{"compound": "the reaction COOH* → CO2* + H* on Ir(211)", "method": "RPBE//rev-vdW-DF2", "energy barrier for the surface reaction from the adsorbed initial state [eV]": 1.08}
{"compound": "an isolated pair of neutral H and Al atoms", "system": "lowest electronic state found, spin-unrestricted", "method": "scalar-relativistic r2SCAN", "2M_S at R = 0.6 Å": 0.00, "2M_S at R = 0.7 Å": 0.00, "2M_S at R = 0.8 Å": 0.00, "2M_S at R = 0.9 Å": 0.00, "2M_S at R = 1 Å": 0.00, "2M_S at R = 1.1 Å": 0.00}
{"compound": "first transition state in the aqueous cleavage of the Si-O bond of Si(OSiH3)2(SiH3)-OSiH3 (a cluster model of silicon's native oxide) by HF2⁻", "system": "3 further explicit waters, etchant at 1 mol/L, associative path; at this point: Si-F forms", "method": "B3LYP-D4/C-PCM", "Si–O distance to the leaving group [Å]": 1.654, "magnitude of the imaginary frequency ν‡ [cm^-1]": 77, "interatomic distance r(Si-F) for the developing bond [Å]": 2.173, "angle of the bond being formed to the leaving-group bond [degrees]": 82}
{"compound": "thermal ALD of NbSi2 on Si-terminated NbSi2(10-12) from NbI5, then SiH4, then H2", "system": "doses: 10 Pa for 2 s then 100 Pa for 10 s then 100 Pa for 10 s, with 5 s purges", "method": "a mean-field microkinetic model on optB88-vdW//rev-vdW-DF2 (worse than guessing on published processes)", "remark": "this model missed its lab check; saturation is unsure, as dense layers rebuild the surface; a dose's limit may be the assumed depth at some temperatures", "lower limit of the ALD temperature window (scanned from 50 to 400 °C) [°C]": 100}
{"compound": "Hf4CuSi4", "space_group": "C2/m", "system": "r2SCAN-optimized geometry with lattice parameters b < c < a", "method": "PBEsol + Boltzmann transport with a constant mean free path", "remark": "the same calculation in r2SCAN missed its lab check", "direction-averaged ordinary low-field Hall coefficient R_H at 295 K (negative for electrons) [×10⁻¹⁰ m³/C]": 6.47}
{"compound": "zinc-blende CdS", "space_group": "F-43m", "system": "Ge(S) defect, chemical potentials referenced to the elemental phases", "method": "r2SCAN with HSE06 band edges", "remark": "not checked against measurements", "formation energy ΔE_f with the Fermi level at the center of the bandgap [eV]": 4.04, "stable charge state q at midgap E_F [e]": 0.00}
{"compound": "the gas-phase dissociative electron attachment e⁻ + W(CF3)Cl5 → WCl5 + CF3⁻", "method": "r2SCAN-D4//ωB97X-D3(BJ)", "remark": "not checked against measurements", "thermochemical threshold at 0 K [eV]": -0.50}
{"compound": "an isolated pair of neutral Fe and I atoms", "system": "lowest electronic state found, relative to the separate atoms", "method": "scalar-relativistic Hartree-Fock", "remark": "not checked against measurements", "pair potential V(r) at r = 1.3 Å [eV]": 49.92, "pair potential V(r) at r = 1.4 Å [eV]": 33.26, "pair potential V(r) at r = 1.5 Å [eV]": 22.25, "pair potential V(r) at r = 1.6 Å [eV]": 14.85, "pair potential V(r) at r = 1.8 Å [eV]": 5.921, "pair potential V(r) at r = 2 Å [eV]": 1.340}
{"compound": "bare amorphous HfO2", "system": "aniline adsorbed, 1.19 nm² cell", "method": "r2SCAN+rVV10", "remark": "one patch of a glass that a learned potential made", "supercell dipole moment change due to adsorption, positive when the positive end points to the vacuum [e Å]": 0.37, "ΔZPE for adsorption [eV]": 0.08, "entropy change upon adsorption within the harmonic approximation, T = 250 °C, p = 1 bar [J/(mol K)]": -192}
{"compound": "one Mg atom on free-standing monolayer 1H-MoSe2 with two Se vacancies, one in each face and as close as they can be", "system": "where it lands", "method": "r2SCAN+rVV10", "remark": "this method missed its lab check", "absolute out-of-plane displacement from the sheet mid-plane [Å]": 2.16}
{"compound": "Hf0.5Zr0.5O2 (polar orthorhombic Pca2₁) doped with Tb on 12.5% of the cation sublattice and charge-balanced by vacancies on 3.12% of O sites", "system": "stress-free, one Hf14Zr14Tb4O62 SQS, monodomain, 1 = long axis, 3 = polarization direction with fluorite as the nonpolar reference", "method": "r2SCAN+rVV10", "remark": "not checked against measurements", "piezoelectric charge coefficient (d31) [pm/V]": 2.3, "piezoelectric charge coefficient (d32) [pm/V]": -3.5, "piezoelectric charge coefficient (d15) [pm/V]": 3.9, "piezoelectric charge coefficient (d24) [pm/V]": 10.1}
{"compound": "amorphous In-Ga-Zn-O (In:Ga:Zn = 2:1:1)", "system": "O atom (bonded to 3 In; 3.33 Å from the defect) at interstitial H (charge -1; as H on metal; nearest metals Ga at 1.5 Å, In at 2.3 Å, In at 2.9 Å, In at 3.1 Å and In at 3.3 Å)", "method": "DFT-r2SCAN", "remark": "such values missed their lab check; a learned potential made the glass; usually not the lowest form at this charge; includes a lasting rearrangement of the glass", "¹⁷O C_Q [MHz]": 3.70, "EFG asymmetry parameter η": 0.55}
{"compound": "diamond cubic Si", "space_group": "Fd-3m", "system": "(C(i) + F(i)) complex, charge -1, Cs symmetry, local vibrational mode: the 2nd highest of 3 found about its light atoms", "method": "PBEsol at r2SCAN's lattice", "remark": "further local modes may be missing", "ω_harm (64-site cell, 1 k-point) [cm^-1]": 897}
{"compound": "single Ni adatom on a freestanding 1T-PtSe2 monolayer", "method": "DFT-HSE06", "remark": "such values missed their lab check", "E(1+/2+) - E_VBM [eV]": -0.71, "E_CBM - E(1+/2+) [eV]": 2.69, "absolute (+2/+1) transition level (vacuum level = 0) [eV]": -6.84, "E(0/1+) - E_VBM [eV]": 1.01, "donor ionization energy (0/1+) [eV]": 0.97, "absolute (+1/0) transition level (vacuum level = 0) [eV]": -5.12}
{"compound": "Hf(NMe2)4 adsorbed on AlN(0001), with NH2 on three in four of the top Al atoms and NH3 on the rest", "system": "associative (non-dissociative) adsorption at 1.00 nm⁻²", "method": "r2SCAN+rVV10", "remark": "the slab has an unscreened polarization field", "deformation energy of the surface [eV]": 0.01, "adsorbate distortion energy [eV]": 0.15, "E_int between the deformed adsorbate and surface [eV]": -0.88, "nonlocal dispersion contribution to the adsorption energy [eV]": -0.65}
{"compound": "clean a-InGaZnO4 slab", "system": "surface O atom (bonded to Ga, Zn and In, and to Zr of the adsorbate; 1.7 Å below the adsorbate-free surface's top heavy atom) beside intact adsorbed Zr(NMe2)4, 0.86 nm⁻² coverage", "method": "r2SCAN+rVV10", "remark": "one small patch, and a learned potential made the glass; partly dissociated, with a bond stretched by over 18%", "O–Ga bond length [Å]": 1.94, "O–Zn bond length [Å]": 1.98, "O–In bond length [Å]": 2.27, "O(surface)-Zr(adsorbate) bond distance [Å]": 2.29}